DFT results

[harmonic transition-state theory on optB88-vdW//rev-vdW-DF2] CCHC(a) → CHC(a) + C(a) on Rh(111) precovered with 6.0 × 10¹⁴ N atoms/cm², 1.01 nm² cell (remark: the same calculation in rev-vdW-DF2 missed its lab check on clean surfaces' barriers; the layer has a lower arrangement that the search missed): base-10 logarithm of the forward reaction rate constant in s⁻¹ at 200 °C = -2.2, base-10 logarithm of the forward reaction rate constant in s⁻¹ at 300 °C = 0.6, base-10 logarithm of the forward reaction rate constant in s⁻¹ at 400 °C = 2.6, log10 of the reverse rate constant in s⁻¹ at 300 °C, per site at unit coverages = 6.3
[PBEsol on r²SCAN+rVV10 geometries] a shorted capacitor of polar (Pca21) Hf0.5Zr0.5O2 (111) between Ru(0001) electrodes, 6 cation planes thick, ordered alloy, hcp Ru strained to fit the film, abrupt single-domain model, polarization counted from cubic fluorite, with Mg in place of all the outermost cations and 1 O removed for each outermost cation at its top interface (remark: not checked against measurements): change in mean electron barrier of both interfaces on polarization reversal (Pup − P_down) = -0.39 eV, ΔE (Pup state minus P_down state) = 0.02 J m⁻²
[r²SCAN+rVV10 on rescaled r²SCAN geometries] Mo3Si (space group Pm-3n), S trapped at a vacancy of Si (remark: not checked against measurements): log10 of the vacancy concentration per host atom required to trap 50% of the S at 100 °C = -95.7, log10 of the vacancy concentration per host atom required to trap 50% of the S at 400 °C = -53.1, log10 of the vacancy concentration per host atom required to trap 50% of the S at 800 °C = -33.3
[PBEsol on HSE06 geometries] 4H-silicon carbide (space group P63mc), Mo interstitial defect, 4H polytype, charge +3, spin 3/2, about C3v symmetry (remark: the ground state is unsure): integrated spin density summed over all C sites = 1.23 electrons, integrated spin density summed over all Mo sites = 1.27 electrons, integrated spin density summed over all Si sites = 0.49 electrons
[harmonic transition-state theory on RPBE//rev-vdW-DF2] the reaction AlH3(N(CH3)3)* → AlH2(N(CH3)3)* + H* on Ru(0001) precovered with 3.1 Me-amd per nm², 1.59 nm² cell, Me-amd: N,N'-dimethylacetamidinate (remark: may be too fast, as any rise to the separated fragments isn't counted): log10(sr) at 300 °C, with sr the reactive sticking coefficient without blocking by the layer = -9.9
[r²SCAN + T-matrix and Boltzmann transport] ZnInGaO4 (indium gallium zinc oxide) (space group R3m), Re on the In site, ordered model, charge +1, 3 unpaired electrons, no free-carrier scattering, averaged over directions (remark: this method missed its lab check on dopants that give free carriers; the defect's scattering is probably a little low; leaves out scattering by the defect's spin or reorientation; the real, disordered material conducts heat much less well): 300 K lattice thermal conductivity at a defect density of 1E17 cm-3 = 24.0 W/mK, phonon thermal conductivity at 300 K and a defect density of 1 × 10¹⁸ cm⁻³ = 24.0 W/mK, kL (300 K, defect conc. 1e19 cm⁻³) = 23.8 W/mK, lattice thermal conductivity at 300 K for a defect concentration of 1 × 10²⁰ cm⁻³ = 22.4 W/mK, 300 K lattice thermal conductivity at a defect density of 1E21 cm-3 = 16.4 W/mK
[PBEsol on HSE06 geometries] m-hafnia, Ti on the Hf site paired with Mg on the Hf site, charge -1, spin 1/2, about C1 symmetry, nucleus: Mg with 6 O at 2.09 to 2.28 Å, part of the defect, 2.16 Å from the atom with the most spin (remark: this charge is never the stable one; the isotropic part lacks core polarization): ²⁵Mg Fermi contact term a_iso = 2.10 MHz, anisotropic ²⁵Mg hyperfine coupling constant b (A∥ = a + 2b) = -0.17 MHz
[r2SCAN] amorphous In-Ga oxide (In:Ga = 1:5), O atom (bonded to 3 Ga; 3.14 Å from the defect) at interstitial H (charge -1; as a hydroxyl; nearest metals Ga at 2.2 Å, Ga at 2.3 Å, Ga at 2.3 Å, Ga at 2.6 Å and Ga at 2.7 Å) (remark: not checked against measurements; a learned potential made the glass; metals trap two of the electrons, and in HSE06 such forms are almost never as stable as charge +1; includes a lasting rearrangement of the glass; without the cell's charged background, about 0.2 eV higher per unit of positive charge; with the core hole its sign may differ): initial-state ΔBE(O 1s) vs. the O mean in the defect-free film = 0.15 eV, ΔEB(O 1s, initial state) with respect to the same site in the defect-free cell = 0.09 eV
[ωB97X-D3(BJ)] WO2Cl2 + HCOOH → WO(HCOO)(OH)Cl2 addition transition state in the gas phase, singlet path, step 2 of 2: absolute value of the imaginary frequency = 52 cm-1, net Hirshfeld charge on the first reactant moiety = 0.03 e
[r2SCAN] amorphous In-Zn-O with In:Zn = 1:5, Zn atom (bonded to 3 O and 1 H; to 3 O without the defect; 1.66 Å from the defect) at interstitial H (charge -1; as H on metal; nearest metals Zn at 1.6 Å, Zn at 1.7 Å, Zn at 2.4 Å, Zn at 2.5 Å and In at 3.1 Å) (remark: such values missed their lab check; a learned potential made the glass; usually not the lowest form at this charge): C_Q (e²qQ/h) of ⁶⁷Zn = 29.5 MHz, electric-field-gradient (EFG) asymmetry η = 0.54
[PBEsol] an uncharged 180° domain wall in an SnS-type monolayer of Pb2STe (Pb and S above, Pb and Te below), started between two rows, two walls per 10 cells (remark: not checked against measurements; the wall may be at a saddle, and functionals differ widely): domain wall energy (negative if stripe domains are favored) = 15.24 meV/Å, maximum-slope wall width between rows = 5.1 Å, ratio of the peak polar displacement between domain walls to that of the monodomain layer = 1.02
[r²SCAN-D4//ωB97X-D3(BJ)] gas-phase reaction ReF6 + HCl → ReClF5 + HF (remark: the same calculation in ωB97M-V missed its lab check on activation energies; strong spin-orbit coupling is left out): activation enthalpy at 298 K relative to the separated reactants on the doublet surface = 80.3 kJ mol⁻¹
[r2SCAN] copper (110) (clean starting surface, added nitrogen coverage 8.4 nm⁻²), recoil ejection of N from the surface, kick along the outward normal to the N atom, which has 4 N-Cu bonds to the surface and is outermost, 0.72 nm² cell at 0 K (remark: this method missed its lab check on differences between elements' cohesive energies): rigid dissociation energy for loss of neutral N (no atoms relaxed) = 5.47 eV
[r²SCAN+rVV10] chlorinated α-Al2O3(0001) with terminal Cl at 5.1 nm⁻² and bridging OH at 5.1 nm⁻², reaction O-H* + AlMe2(OiPr) → O-AlMe(OiPr)* + CH4 (first ligand exchange), 1.37 nm² cell (remark: this method missed its lab check on barriers): forward reaction barrier from the adsorbed state = 1.21 eV, saddle-point energy relative to the separated reactants = -0.18 eV, reverse activation barrier measured from the adsorbed final state = 2.26 eV, overall activation energy, largest rise from any state to a later one, with desorption included = 1.21 eV
[r2SCAN] zinc-blende aluminum arsenide (space group F-43m), Si on the Al site paired with O on the As site, charge 0, C3v symmetry, local vibrational mode: the 7th highest of 8, shared by the defect's O and Si, in a phonon gap: highest single-atom kinetic energy fraction of the mode among 3 Al neighbors at 1.90 Å from the defect O atom = 0.03, fraction of the mode's kinetic energy on an Al atom 1.90 Å from the defect's O (2nd largest fraction among 3 such atoms) = 0.03, mode kinetic energy fraction on Al at 1.90 Å from the defect O atom (3rd highest value among 3 such neighbors) = 0.02, angle between ⟨111⟩ and the displacement of the defect Si atom = 0 °
[r²SCAN+rVV10] (100) germanium with a 2×1 dimer reconstruction and every dimer atom singly H-terminated, etch step (*Ge)2(*GeH)GeH + NF2(g) → (*Ge)2(*GeH)Ge• + NHF2(g) (NF2• taking H), 1.28 nm² cell: N-H distance at the transition state (a bond that the reaction forms) = 1.48 Å, germanium–hydrogen separation in the transition state for the bond that breaks = 1.67 Å, TS imaginary frequency (lower bound) = 971 cm-1
[RPBE + harmonic transition-state theory on rescaled r²SCAN geometries and vibrations] VC (vanadium monocarbide) (space group Fm-3m), interstitial B diffusion, under 1 bar each of B2H6 and H2, as if the solution stayed dilute and no compound formed (remark: not checked against measurements; run without spin, though r2SCAN would give the crystal moments): log10 permeability in atoms/(m·s) at 100 °C = -22.8, log10 permeability in atoms/(m·s) at 400 °C = -0.3
[rev-vdW-DF2] Hf(CH2)(CH3)* → Hf(CH3)* + CH2* on Hf/N-terminated HfN(100): r(Hf···C) of the scissile bond in the transition structure = 3.30 Å, transition-state imaginary-mode wavenumber with immobile slab atoms, sign dropped = 68 cm-1, q_ads(TS), net Bader charge = -0.78 e, change in forward activation energy on including zero-point energy = 0.01 eV
[TASK on r²SCAN geometries] α-Ga2O3 (R-3c) with Sn on 6.25% of the Ga sites (2.6×10²¹ cm⁻³), periodic array of neutral dopants, at the undoped r2SCAN lattice, no spin-orbit coupling (remark: not checked against measurements): rigid-band EF − E_CBM of the pure host at equal electron concentration = 1.726 eV, rigid-band DOS at EF of the host at the same n-type carrier concentration = 3.1e+21 per eV per cm³
[r2SCAN] NiAl (space group Pm-3m), Cd migration by the vacancy mechanism, on Al's site, paired with a vacancy of Al (remark: not checked against measurements; in the lowest pair an atom of Ni has filled the Al vacancy and left its own site empty): solute–vacancy binding energy (positive = attractive) = 0.30 eV
[HSE06] substitutional Cu on an Ga site near the amorphous Al2O3/amorphous InGa3Zn2O8 interface, 0.4 Å into the amorphous InGa3Zn2O8 from interface 1, at a site bonded to 4 O (remark: one site in one model): total spin magnetisation in charge state +1 = 1 μ_B, distance from the Cu atom to its nearest bonded neighbor, O, in the +1 charge state = 1.889 Å, IAO charge on the copper atom (q = +1) = 1.28 e, largest atomic Hirshfeld spin population, on Cu, charge state +1 = 0.69 μ_B
[rev-vdW-DF2] Si0.5Ge0.5(100)-(2×1), with one H on each dimer atom, band of the rock of CH3 bonded to N (mixed with the rock of CH3 bonded to C; the higher in wavenumber of 2 such; 3 modes per cell) at the reacting site after the step Si-H* + Hf(NEtMe)4 → Si-Hf(NEtMe)3* + HNEtMe, 1.2 nm² cell (remark: one random arrangement of the alloy; the product may have lower forms): ω_harm (intensity-weighted mean) = 1201 cm-1
[TASK on r²SCAN geometries] cubic SrTiO3 (Pm-3m) with a 3.7% Nb fraction on the Ti sublattice (6.2×10²⁰ cm⁻³), periodic array of neutral dopants, at the undoped r2SCAN lattice, no spin-orbit coupling (remark: the same calculation in HSE06 missed its lab check; forms that distort the whole host were lower): height of the Fermi level above the valence band top = 2.874 eV, electron optical mass = 0.726 m_0, unscreened plasma energy ħω_p = 1.09 eV
[DD-RSH-CAM] InAlP2 (space group P-4m2), B on the P site (remark: this charge state isn't settled): distance between B and its nearest neighbor P in the +4 charge state = 1.93 Å, B displacement from the ideal lattice site, charge state +4 = 2.89 Å, distance between B and its nearest neighbor Al in the +1 charge state = 2.20 Å, B displacement from the ideal lattice site, charge state +1 = 0.21 Å